DFT results

We ran PBE on orthorhombic ZrSnSe₄ (space group Imma, orthorhombic) and found that its cell volume per atom is 28 Å³/atom.